First-principles data

Si-terminated bare CoSi2(111) surface (outermost trilayer Si-Co-Si), Sn atom (bonded to 2 Cl, and to Si of the surface) of intact adsorbed SnCl4, coverage 0.91 per nm² by r2SCAN on r2SCAN+rVV10 geometries (remark: partly dissociated, with a bond stretched by over 18%; at best metastable, as a reacted form is lower) → Bader charge on Sn in the ground state 1.33 e, Bader charge on core-ionised Sn, counting the hole's positive charge 1.40 e, adsorbate's uptake of Bader electrons in response to core ionisation (overstates the charge transfer) 0.81